hexagonal gallium(III) sulfide; r²SCAN; net magnetic moment: 0.00 μB per atom
tetragonal CaNi₂Ge₂ in I4/mmm; r²SCAN; shear modulus: 45 GPa; Young's modulus: 117 GPa
hexagonal Zr₅CdBi₃ in P6₃/mcm; r²SCAN; volume: 22.9 Å³ per atom
tetragonal lithium iron arsenide in P4/nmm; r²SCAN; formation energy: -0.49 eV per atom